compound & symmetry & method & result \\
\hline
CdSb6S8I4 & P-1 & r2SCAN+rVV10 & slope of E_g versus pressure -49.6 meV/GPa; computed band gap volume deformation potential 1.04 eV; computed volume deformation potential of the minimum direct band gap 0.63 eV; bulk modulus B 21.0 GPa \\
Cs2NaPuF6 & Fm-3m & r2SCAN+U & computed direct gap E_g^dir 2.35 eV; computed E_g^SOC 2.07 eV \\